Computed values

LC-ωPBE-D3(BJ)/SMD//B3LYP-D4 predicts that the aqueous cleavage of the Sn-O bond of SnF3-OSi(OH)3 (a cluster model of a silicate of Sn) by HF2⁻ (3 further explicit waters, etchant at 1 mol/L, a path on which the metal first binds the new group) (remark: this method missed its lab check; the change with temperature is unreliable; the metal has fewer neighbors than in many solids, so may react far more easily than its film; the metal may hold too few waters; ωB97M-V's barriers on metals are below measured ones; forms with a further bridge, which can be much lower, were left out) has a log10 k (Eyring, per bond, k in s⁻¹, 80 °C, 1 M etchant) of 4.2.
LAK on r2SCAN geometries predicts that a Ga atom (neighbours O at 1.80, 1.86, 1.86 and 1.98 Å; nearest metal Ga at 2.99 Å; 2.76 Å from the defect) at an O vacancy (charge +2; the missing O was bonded to 2 Ga and 1 Zn; nearest metals Zn at 1.9 Å, Ga at 2.5 Å, Ga at 2.8 Å, Ga at 2.8 Å and Ga at 3.2 Å) in non-crystalline Ga-Zn oxide of metal composition Ga:Zn = 2:1 (remark: such values missed their lab check; a learned potential made the glass) has a C_Q(⁷¹Ga) of 22.2 MHz and a quadrupolar asymmetry parameter ηQ of 0.76.
r2SCAN+rVV10 predicts that a t-Hf0.5Zr0.5O2 (110) slab in vacuum (P42/nmc, 6 cation layers) (indexed on a 3.6 × 3.6 × 5.2 Å cell, Hf and Zr in alternate planes, with 2 × (O replaced by NH) on each face per 26 Å² cell) (remark: not checked against measurements; it may have no barrier to the lower form; only metastable) has a relative energy (vs. this slab's lowest-energy structure found) of 108 meV per cation.
PBEsol on HSE06 geometries gives the O_N-Ti_Al complex in 2H-aluminium nitride (charge +1, spin 1/2, about Cs symmetry) a total spin population on the Al atoms of 0.08 electrons, a total spin population on the N atoms of 0.07 electrons, a total spin population on the O atoms of 0.04 electrons and a total spin population on the Ti atoms of 0.82 electrons.
PBE0-D3(BJ)//ωB97X-D3(BJ) predicts that the gas-phase ion-pair formation e⁻ + Ti(NHtBu)(OMe)3 → Ti(OMe)3⁻ + NHtBu⁺ (rearranged) + e⁻ (remark: not checked against measurements) has a 0 K thermochemical threshold energy of 8.20 eV.
LAK on r2SCAN geometries gives a Ga atom (bonded to 4 O; 3.04 Å from the defect) at an O vacancy (charge +2; the missing O was bonded to 1 In, 2 Ga and 1 Zn; nearest metals Ga at 2.1 Å, Ga at 2.3 Å, In at 2.7 Å, Ga at 3.0 Å and Zn at 3.0 Å) in non-crystalline In–Ga–Zn oxide with [In]:[Ga]:[Zn] = 2:1:1 (remark: such values missed their lab check; a learned potential made the glass; includes a lasting rearrangement of the glass) a C_Q(⁷¹Ga) of 20.8 MHz.
r2SCAN+rVV10 on rescaled rev-vdW-DF2 geometries predicts that Ru(10-11) covered with a layer of atomic O (15.1 O atoms/nm²) (remark: the same calculation in rev-vdW-DF2 missed its lab check on pure metals) has a ⟨E_ads⟩ per O, reference H2O(g) − H2(g), negative if exothermic of 0.31 eV.
HSE06 on r2SCAN geometries predicts that an H atom (neighbours Zn at 1.57 Å (which has 3 O), Ga at 1.94 Å (3 O); nearest O at 2.48 and 2.77 Å) at an O vacancy holding one H (charge -1; as H on metal; the missing O was bonded to 2 Ga and 1 Zn; nearest metals Ga at 1.5 Å, Ga at 1.6 Å, Zn at 2.0 Å, Ga at 3.5 Å and Zn at 3.5 Å) in non-crystalline In–Ga–Zn oxide with [In]:[Ga]:[Zn] = 1:3:2 (remark: such values missed their lab check, which had only other elements; a learned potential made the glass; metals trap two of the electrons, and in HSE06 such forms are almost never as stable as charge +1) has a ²H quadrupole coupling constant C_Q of 0.068 MHz and a quadrupolar asymmetry parameter ηQ of 0.27.
DD-PBE0 on HSE06 geometries predicts that the Ga_Zr-Nb_Zr complex in monoclinic zirconium oxide (charge -1, spin 1/2, about C1 symmetry, nucleus: Nb with 7 O at 1.99 to 2.28 Å, part of the defect and with the most spin) (remark: not checked against measurements) has a nuclear quadrupole coupling constant for niobium-93 of 125 MHz.
G0W0@ωB97X-D3(BJ)//ωB97X-D3(BJ) predicts that gaseous WI (name: tungsten monoiodide) (remark: not checked against measurements) has an EB of occupied level 7 (numbered from the HOMO, degenerate levels grouped) of 11.2 eV and an EB of occupied level 8 (numbered from the HOMO, degenerate levels grouped) of 20.3 eV.
r2SCAN+rVV10 gives wurtzite AlN in which Mg replaces 6.25% of the cations and 2.08% of the N sites are left vacant for charge compensation (stress-free, one quasi-random Al45Mg3N47 cell, uniform polarization reversal through the layered hexagonal structure) a V/N_cation at the transition state of 19.98 Å^3, a ratio of lattice constants c/a at the transition state of 1.314 and a calculated Eg (at the transition state) of 1.1 eV.
HISS predicts that As on Si's site near the interface of SiO2 on Si0.75Ge0.25(001) strained to Si (1.2 Å into the amorphous SiO2 from interface 1, at a site bonded to 4 O) (remark: one site in one model; shallow levels aren't counted; includes a wider rearrangement of the stack; the defect moves or rebonds away from this site) has an equilibrium trap charge state with the Fermi level at Ev of Si0.75Ge0.25 of 1 e and a charge state with the lowest formation energy for EF at the CBM of Si0.75Ge0.25 of -1 e.
TASK predicts that an N dangling bond (backed by two Si) near the interface of SiO2 on Si3N4 (model 2) (1.6 Å into the amorphous Si3N4 from interface 2) (remark: one site in one model; the glass itself may hold the carrier; the same calculation in HSE06 missed its lab check) has a (0/-1) charge transition level above the VBM of amorphous Si3N4 of 0.48 eV.
PBEsol on HSE06 geometries predicts that Mg on Si's site in 3C-SiC (F-43m) (3C polytype, charge 0, spin 1, about C3v symmetry, nucleus: C with 4 Si at 1.88 to 1.89 Å, 2.92 Å from the atom with the most spin, mean of 6 alike) has an A_iso(¹³C) of 3.81 MHz, a ¹³C anisotropic hyperfine parameter b (A∥ = a + 2b) of 2.72 MHz and an integrated spin magnetization in the atom's Voronoi volume of 0.050 electrons.
r2SCAN+rVV10 predicts that the band of the Si-O stretch of O bonded to In and Si (one mode per cell) at the reacting site before the step In-O-H* + HfCl4 → In-O-HfCl3* + HCl (earlier: InMe3 binds at O-H and loses Me as CH4, then H2O replaces the grafted group's Me with OH, releasing CH4 (twice)) on OH-terminated α-cristobalite SiO2(101) with 4.9 single Si-OH groups per nm² (1.6 nm² cell) (remark: not checked against measurements) has an infrared intensity per cell for polarization perpendicular to the surface of 160 km/mol.
r2SCAN predicts that an O atom (bonded to 2 In and 1 Ga; 3.44 Å from the defect) at an O vacancy holding one H (charge +1; as H on metal; the missing O was bonded to 4 In; nearest metals In at 2.2 Å, In at 2.2 Å, In at 2.5 Å, In at 2.6 Å and Ga at 3.6 Å) in non-crystalline In-Ga oxide of metal composition In:Ga = 2:1 (remark: not checked against measurements; a learned potential made the glass; without the cell's charged background, about 0.2 eV higher per unit of positive charge; with the core hole its sign may differ) has an initial-state ΔBE(O 1s) vs. the O mean in the defect-free film of -0.06 eV and an initial-state contribution to the O 1s binding energy shift, referenced to the same atom with no defect present of 0.04 eV.
r2SCAN (VASP) predicts that Ga on Au's site at the coherent twin boundary on (111) in Au (Fm-3m) has a ΔV_rel at a site remote from the fault plane of -1.4 Å^3.
HSE06 predicts that B on Ge's site next to interstitial F in zinc-blende SiGe (F-43m) (an ordered alloy, charge -1, spin 1/2, about Cs symmetry, nucleus: Si with 4 Ge at 2.39 to 2.40 Å, 5.51 Å from the atom with the most spin) (remark: this charge is never the stable one; probably depends on the cell's size) has an integrated spin magnetization in the atom's Voronoi volume of 0.032 electrons, a s-orbital spin population in the atom's PAW sphere of 0.005 electrons and a net p-electron spin within the atom's projector augmented-wave sphere of 0.011 electrons.
r2SCAN-D4/SMD//B3LYP-D4 gives cleavage of the gallium-nitrogen (Ga-N) bond of the GaN model cluster Ga(NH2)2(NH3)-NHGa(NH2)2(NH3) by H2O2 in water, the O-O bond of H2O2 remaining whole (3 further explicit waters, etchant at 1 mol/L, a path on which the metal first binds the new group) (remark: this method missed its lab check; includes the metal's uptake of water; the metal may hold too few waters; forms with a further bridge, which can be much lower, were left out) a relative Gibbs energy of the pre-reactive complex (25 °C, separated reactants as zero) of -147.7 kJ mol⁻¹, a ΔG‡(TS1) vs. separated reactants (Ga–O formation, 25 °C) of -117.9 kJ mol⁻¹, a relative Gibbs energy ΔG of the intermediate (bond uncleaved, incoming non-water group bound to the metal, 25 °C, separated reactants as zero) of -152.8 kJ mol⁻¹, a free energy of the second transition state (Ga–N bond breaking) relative to the isolated reactants at 25 °C of -107.9 kJ mol⁻¹ and a relative free energy of the product complex (PC) at 25 °C, with the sum of the isolated reactants set to zero of -156.4 kJ mol⁻¹.
rev-vdW-DF2 gives the reaction Rh(C2H4)2(acac)* → Rh(C2H4)(acac)* + C2H4* on Rh(111) precovered with 5.1 C2H5 per nm² (1.57 nm² cell, acac: acetylacetonate) (remark: this method missed its lab check on clean surfaces' barriers; the barrier may be too high, as the path starts above the reactants' lowest state; no saddle, and the path may rise further) a maximum energy along the proposed reaction path, relative to the adsorbed reactant of 1.43 eV and an energy of the highest point on the proposed path relative to the gas-phase reactant of 0.73 eV.
HSE06 predicts that Ni_Ga in zinc-blende gallium monoarsenide (F-43m, #216) (in its lowest form at each charge) has a (0/1-) CTL above the VBM of 0.11 eV, a dε(0/-1)/dP, referenced to the VBM of 8 meV/GPa and a linear pressure coefficient of E_CBM − ε(0/-1) of 109 meV/GPa. Experiment gives GaAs (F-43m) a defect level above the valence band of 0.22 eV (for Ni, acceptor (-/0), substitutional on cation site).
PBEsol ΔSCF on HSE06 geometries gives a Si atom (bonded to 4 C at 1.88 to 1.91 Å; 3.7 Å from the defect's centre; 1.9 Å into the 4H-SiC from the interface) at interstitial H (charge -1; 5.5 Å into the 4H-SiC from the interface) in a stack of SiO2 on 4H-SiC(1-100) (remark: atoms' shifts narrowly missed their lab check; one small model of the interface; the frozen core made Si's shifts 12% too large in test molecules) a Si 2p CLS vs. the mean BE inside defect-free 4H-SiC of -0.17 eV, a Si 2p ΔBE (initial-state part, ref. mean BE inside 4H-SiC without the defect) of -0.23 eV and a core-hole relaxation contribution to the Si 2p chemical shift vs. the defect-free 4H-SiC interior average of 0.06 eV.
PBEsol on HSE06 geometries predicts that Re_Ga in InGaZnO4 (indium gallium zinc oxide) (P2/m, #10) (Ga and Zn ordered in rows, charge +2, spin 1, about Cs symmetry, nucleus: O with 1 Re at 1.81 Å and 2 Zn at 2.08 Å, 1.81 Å from the atom with the most spin) has a Fermi contact hyperfine coupling a_iso of ¹⁷O of -1.58 MHz, an anisotropic ¹⁷O hyperfine coupling constant b (A∥ = a + 2b) of -9.91 MHz, a ¹⁷O quadrupolar coupling constant CQ of 5.28 MHz and an integrated spin magnetization in the atom's Voronoi volume of 0.121 electrons.
r2SCAN+rVV10//rev-vdW-DF2 gives the reaction Ti(Cp)* → Ti* + (Cp)* on Si/Ti-terminated Ti5Si3(0001) (remark: the same calculation in rev-vdW-DF2 missed its lab check; run without spin, with rev-vdW-DF2's change with spin added) a forward activation barrier from the adsorbed reactant of 1.46 eV.
r2SCAN+rVV10 predicts that the band of the wag of NH2 bonded to Si (one mode per cell) on a-Si3N4 surface model with NH2 and NH terminations (areal densities of 4.3 and 4.3 nm⁻², respectively) (1.2 nm² cell) (remark: one small patch, and a learned potential made the glass; less sure, as it couples to atoms that were held) has a fraction of the band's vibrational character from the assigned motion of 71 %.
r2SCAN on HSE06 geometries predicts that the La_Hf-Sn_Hf complex in monoclinic hafnium dioxide (charge 0, spin 1/2, about C1 symmetry, nucleus: O with 1 Sn at 2.00 Å, 1 Hf at 2.09 Å, 1 O at 2.14 Å and 1 La at 2.41 Å, 2.14 Å from the atom with the most spin) (remark: in a test radical the isotropic part was over 25% off the all-electron value) has a Fermi contact hyperfine coupling a_iso of ¹⁷O of -68.5 MHz and an anisotropic ¹⁷O hyperfine coupling constant b (A∥ = a + 2b) of -60.8 MHz.
optB86b-vdW on r2SCAN geometries predicts that dissolved Bi in Ag (Fm-3m) (remark: the same calculation in r2SCAN missed its lab check on differences between solutes) has an equilibrium Ea for diffusion via vacancies, from the ground-state site of 1.39 eV.
rev-vdW-DF2 gives an adlayer of atomic N on Al/Ru-terminated RuAl(110) (1.01 nm² cell) a work function Φ at 1.0 nm⁻² of 5.04 eV, a q_Bader per adsorbate (average, 1.0 nm⁻²) of -1.11 e, a work function Φ at 3.9 nm⁻² of 5.32 eV, a q_Bader per adsorbate (average, 3.9 nm⁻²) of -1.12 e, a work function Φ at 5.9 nm⁻² of 5.27 eV and a q_Bader per adsorbate (average, 5.9 nm⁻²) of -1.32 e.
r2SCAN ΔSCF gives the V_Sc-H_i complex in cubic scandium(III) oxide (Ia-3, #206) (charge 0, on the Sc site with 6 O at 2.08 to 2.16 Å, atom: O with 1 O at 1.51 Å and 3 Sc at 2.17 to 2.31 Å, 4.3 Å from the defect) (remark: such values missed their lab check; less sure, as charge may have moved towards the hole) an O 1s core-electron binding energy shift (ΔCEBE) relative to the pristine lattice of 2.79 eV and a final-state contribution to the O 1s core-level shift relative to the perfect crystal of 0.00 eV.
optB88-vdW on rev-vdW-DF2 geometries predicts that an ordered monolayer of the sulfonic acid C12H26O3S (R-SO3H → RSO3* + H*, R = dodecyl, H* on a surface anion) on bare TiO2(110) in the rutile structure (remark: not checked against measurements; sensitive to the slab's thickness; a small difference, which magnifies errors; at one density or more, not every molecule is bonded to the surface; at one density or more, protons moved, so the layer isn't quite the equation's product) has a ΔE per added molecule (3.49 → 5.23 molecules/nm², ΔE < 0 favorable) of -2.1 eV.
rev-vdW-DF2 gives the band of the umbrella of CH3 bonded to Si (2 modes per cell) at the reacting site before the step O-H* + O-SiMe2(NMe2)* → (O)2SiMe2* + HNMe2 (earlier: SiMe2(NMe2)2 binds at O-H and loses NMe2 as HNMe2) on hydroxylated α-Al2O3(0001), with 15.3 bridging OH per nm² (1.4 nm² cell) (remark: not checked against measurements) an infrared intensity per cell for polarization perpendicular to the surface of 17 km/mol.
r2SCAN gives α-Ga2O3 (R-3c) with Hf on 1.56% of the Ga sites (6.5×10²⁰ cm⁻³) (periodic array of neutral dopants, at the undoped r2SCAN lattice, no spin-orbit coupling) (remark: not checked against measurements) a Fermi level relative to the conduction band minimum of 0.871 eV.